InGaZnO4 with an amorphous structure, O atom (neighbours Ga at 1.85 Å (which has 4 O), Ga at 1.86 Å (4 O), In at 2.13 Å (4 O); 2.95 Å from the defect) at an O vacancy (charge 0; the missing O was bonded to 3 In and 1 Ga; nearest metals In at 1.5 Å, In at 2.1 Å, Ga at 2.5 Å, In at 2.8 Å and Ga at 3.5 Å) by LAK with a full core hole on r2SCAN geometries (remark: such values missed their lab check; a learned potential made the glass) -> O K-edge absorption onset shift relative to the same atom without the defect 0.25 eV, O K-edge XANES centroid shift (same atom, with defect minus without) 0.22 eV